According to DD-PBE0 on HSE06 geometries, As_N–Mn_Ga in wurtzite GaN (charge 0, spin 2, about C3v symmetry, nucleus: Ga with 4 N at 1.94 to 2.01 Å, 4.55 Å from the atom with the most spin) (remark: the isotropic part lacks core polarization) has an isotropic hyperfine parameter a(⁶⁹Ga) of 5.33 MHz and a Ga-69 dipolar hyperfine constant A_dip (A∥ = A_iso + 2A_dip) of 0.33 MHz.